Computed values

monoclinic HfO2, Hg_{Hf} center, spin-polarized, total moment 1 μB at charge state -3 and 0 μB at charge state -4, not the lowest-energy structure but a metastable one at charge state -4 by DD-r2SCAN (remark: one charge is never the lowest (negative U); one vibration describes it poorly; such values missed their lab check) => Huang–Rhys factor on the q = -3 potential energy surface, starting from the q = -4 structure 130, effective vibrational quantum ħΩ at charge -3 along the generalized coordinate Q between charge states -3 and -4 14 meV, Huang–Rhys factor on the q = -4 potential energy surface, starting from the q = -3 structure 72, effective vibrational quantum ħΩ at charge -4 along the generalized coordinate Q between charge states -3 and -4 19 meV
α-quartz SiO2 (P3221), Re on Si's site, net spin 4 μB at charge -1 and 3 μB at charge -2, in a metastable form at charge -2 by HISS (remark: the spin is unsure; a lower electronic state was found; one vibration describes it poorly; such values missed their lab check) => Huang–Rhys factor on the q = -1 potential energy surface, starting from the q = -2 structure 150, effective vibrational quantum ħΩ at charge -1 along the generalized coordinate Q between charge states -1 and -2 18 meV, Huang–Rhys factor on the q = -2 potential energy surface, starting from the q = -1 structure 34, effective vibrational quantum ħΩ at charge -2 along the generalized coordinate Q between charge states -1 and -2 23 meV, emission bandwidth at 0 K for hole capture by a center of charge -2 0.60 eV